Simulation summary

Q: What does r2SCAN+rVV10 give for monoclinic Ba3PtN (P2_1/c)?
A: The computed bandgap energy is 0.00 eV.

Q: What does r2SCAN give for monoclinic CdSe2O5 (C2/c)?
A: The formation energy is -0.97 eV atom⁻¹.
Measurements on CdSe2O5 (phase not stated) find a formation enthalpy of -828 kJ/mol (298.15 K).

Task: estimate the r2SCAN+rVV10 result for LiNbO3-type PbZnO3 (R3c).
Answer: net magnetization 0.00 μB/atom

Q: What does r2SCAN give for rhombohedral Th2SeS (R-3m)?
A: The volume per atom is 24.8 Å³/atom.

Task: estimate the DFT code (r2SCAN) result for SnO:Na ([Na] = 10^19.7 cm⁻³, growth temperature 250 °C, anion share 1) (remark: an upper limit).
Answer: log10(compensating charge concentration [cm^-3]) 12

Task: estimate the r2SCAN+rVV10 result for the (101) surface of LaIrAs (I41md).
Answer: surface energy 1.42 J/m^2

Q: What does r2SCAN+rVV10 give for vacancy-ordered double perovskite Cs2PtBr6?
A: The ρ_calc is 5.26 g/cm3, the decomposition energy (negative if stable) is -143 meV atom⁻¹ and the atomisation energy per atom is 3.08 eV atom⁻¹.

Task: estimate the PBE result for the (010) surface of YRh (Cmcm).
Answer: surface energy 0.97 J/m^2

Q: What does r2SCAN give for rhombohedral Hf3B6H (R3) (NM calculation)?
A: The ρ_calc is 10.92 g/cm3 and the N(EF) is 0.18 per eV per atom.

Task: estimate the r2SCAN+rVV10 result for trigonal RbYS2(10-13) surface (P-3m1).
Answer: surface energy 0.60 J/m^2

Task: estimate the r2SCAN+rVV10 result for rhombohedral TlZrTe2 (R3m) (NM calculation).
Answer: formation energy -0.80 eV atom⁻¹

Q: What does r2SCAN+rVV10 give for tetragonal Cu4ZrS4(001) surface (I-42m)?
A: The electron affinity at the semilocal level is 4.44 eV and the ionisation potential from a semi-local functional is 6.30 eV.

Task: estimate the r2SCAN result for tetragonal Ta2RuPtSn2 (P-4m2).
Answer: net magnetization 0.00 μB/atom

Task: estimate the DFT code (PBEsol) result for Si: silicon with 2 Pd and 1 H added, in charge state −1, structure a02eb1.
Answer: energy change from the start 0.17 eV

Q: What does r2SCAN give for orthorhombic RbLiO (Pnma)?
A: The ρ_calc is 3.56 g/cm3, the decomposition energy (negative if stable) is 0 meV atom⁻¹ and the atomisation energy per atom is 3.24 eV atom⁻¹.

Task: estimate the DFT code (PBE) with saddles result for polycrystalline Ag containing 0.18% P (grain size 80 nm, Σ5(310) boundaries).
Answer: Ag grain-boundary diffusion activation energy at the post-anneal solute coverage 0.418 eV, residual solute content in the grains 0.021 at% and segregation energy ΔE_seg -0.698 eV

Task: estimate the r2SCAN+rVV10 result for orthorhombic RaNiPdSi2 (Pbcm).
Answer: net magnetization 0.00 μB/atom

Q: What does r2SCAN+rVV10 give for B1 LuS?
A: The computed bandgap energy is 0.00 eV.

Q: What does r2SCAN give for trigonal BaTa2O6 (P-31m)?
A: The net magnetization is 0.00 μB/atom.

Q: What does r2SCAN+rVV10 give for Tl2SiP2 (Ibam)?
A: The volume per atom is 25.0 Å³/atom.

Task: estimate the VASP (HSE06 on PBE+U geometries) result for Mg in Al14Ga22N36.
Answer: trap level above the valence band edge 0.4842 eV, hole capture barrier ΔEb 0.0126 eV, log10 hole capture coefficient -4.82 cm³/s and DLTS signal peak temperature Tp 198 K

Task: estimate the VASP (r2SCAN) result for strained GaAs:Ge with N_Ge = 2×10¹³ cm⁻³ and ε = +0.315% (remark: the next with an even envelope).
Answer: energy splitting to the next level 12.9 meV

Task: estimate the r2SCAN+rVV10 result for hexagonal LaPtPb (P-62m).
Answer: ρ_calc 12.19 g/cm3, decomposition energy (negative if stable) -55 meV atom⁻¹, atomisation energy per atom 5.49 eV atom⁻¹ and N(EF) 0.37 per eV per atom

Q: What does r2SCAN give for hexagonal DyNiZn (P-62m) (remark: 4f levels left out)?
A: The computed bandgap energy is 0.00 eV.

Task: estimate the r2SCAN+rVV10, against HSE06's band edges result for antimony on the tellurium site in rhombohedral NaScTe2 (R-3m).
Answer: donor depth below Ec 1.31 eV, acceptor ionization energy of the dopant 0.10 eV and distance of the deepest charge transition level from the closer band edge 0.10 eV

Task: estimate the DFT code (r2SCAN) result for Ge, doped with 10^20.22 cm⁻³ Ga, grown at 900 °C (remark: an upper limit).
Answer: log10(compensating charge concentration [cm^-3]) 12

Q: What does HSE06, with the vacuum from r2SCAN+rVV10 give for the (0001) surface of PbAs2O6 (P-31m)?
A: The ionization energy (HSE06) is 5.72 eV and the EA (HSE06, most stable surface) is 1.68 eV.

Task: estimate the r2SCAN result for monoclinic LaAl4C3N (Cm).
Answer: formation energy -0.60 eV atom⁻¹

Q: What does r2SCAN+rVV10 give for orthorhombic Nb2O4BrCl (Pmn2_1)?
A: The volume per atom is 16.6 Å³/atom.

Q: What does PBE give for orthorhombic TiS2(001) surface (Immm)?
A: The work function is 5.63 eV.

Q: What does r2SCAN give for orthorhombic K3VO4 (Pnma)?
A: The formation energy is -2.36 eV atom⁻¹.

Task: estimate the r2SCAN result for Mg2BeF6 (P-31m).
Answer: formation energy -3.51 eV atom⁻¹